We ran r2SCAN+rVV10 on Bi2AsTe in R-3m and found that its magnetic moment is 0.0 μB/atom.

When Ta4Ca3O12F2 in R-3m is calculated with HSE, the computed least direct gap is 5.37 eV.